Within ωB97M-V/SMD//B3LYP-D4, the aqueous cleavage of the Si-N bond of Si(NH2)3-NH2 (a cluster model of silicon nitride) by water (no further explicit waters, etchant at 1 mol/L, associative path) (remark: this method missed its lab check; ωB97M-V's Si-N barriers are far below those from measured etch rates) is found to have an electronic part (gas phase) of the Gibbs activation barrier at 25 °C of 104.6 kJ mol⁻¹, a continuum solvation contribution to ΔG‡ at 25 °C of -40.7 kJ mol⁻¹, a ZPE contribution to ΔG‡ at 25 °C of 10.1 kJ mol⁻¹, a ΔH_therm contribution to ΔG‡(25 °C) of -2.1 kJ mol⁻¹ and a −TΔ‡S (25 °C) of 25.5 kJ mol⁻¹.
Within ωB97M-V/SMD//B3LYP-D4, the oxidation of the Ge–Si bond in SiGe (modeled by the cluster GeH(OH)2-SiH3) by H2O2 combined with NH3 in aqueous solution (nonconcerted oxidation, 3 additional explicit H₂O, 1 M preformed etchant complex) (remark: this method missed its lab check; ωB97M-V's barriers for Ge and SiGe are far above those from measured etch rates) is found to have an electronic part (gas phase) of the Gibbs activation barrier at 25 °C of -18.4 kJ mol⁻¹, a continuum solvation contribution to ΔG‡ at 25 °C of 5.3 kJ mol⁻¹, a ZPE contribution to ΔG‡ at 25 °C of 9.4 kJ mol⁻¹, a ΔH_therm contribution to ΔG‡(25 °C) of -1.5 kJ mol⁻¹ and a −TΔ‡S (25 °C) of 58.5 kJ mol⁻¹.
Within ωB97M-V/SMD//B3LYP-D4, the cleavage of the B–O bond in the borosilicate glass model cluster B(OH)F–OSi(OH)3 by aqueous HF in the presence of H3O⁺ (3 additional explicit water molecules, 1 M preassociated etchant, associative pathway) (remark: this method missed its lab check; rough, as its top isn't a saddle) is found to have an electronic part (gas phase) of the Gibbs activation barrier at 25 °C of 29.7 kJ mol⁻¹, a continuum solvation contribution to ΔG‡ at 25 °C of 10.4 kJ mol⁻¹, a ZPE contribution to ΔG‡ at 25 °C of 0.0 kJ mol⁻¹, a ΔH_therm contribution to ΔG‡(25 °C) of -1.9 kJ mol⁻¹ and a −TΔ‡S (25 °C) of 4.6 kJ mol⁻¹.
Within ωB97M-V/SMD//B3LYP-D4, the aqueous cleavage of the Si-O bond of Si(OH)3-OAs(OH)2 (a cluster model of arsenic-doped oxide) by HO2⁻ (keeping its O-O bond) (3 extra explicit H2O, [etchant] = 1 M, associative pathway) (remark: this method missed its lab check) is found to have an electronic part (gas phase) of the Gibbs activation barrier at 25 °C of 104.3 kJ mol⁻¹, a continuum solvation contribution to ΔG‡ at 25 °C of -53.5 kJ mol⁻¹, a ZPE contribution to ΔG‡ at 25 °C of -7.3 kJ mol⁻¹, a ΔH_therm contribution to ΔG‡(25 °C) of 3.5 kJ mol⁻¹ and a −TΔ‡S (25 °C) of -7.7 kJ mol⁻¹.